Calculated properties

[HSE06 on r2SCAN geometries] InGaZnO₄ (amorphous), O atom (bonded to 1 In, 1 Ga and 1 Zn; 3.81 Å from the defect) at interstitial H (charge +1; as a hydroxyl; nearest metals Zn at 2.3 Å, Zn at 2.6 Å, Zn at 2.6 Å, Zn at 2.7 Å and Ga at 2.8 Å) (remark: such values missed their lab check; a learned potential made the glass): quadrupole coupling C_Q of ¹⁷O = 3.00 MHz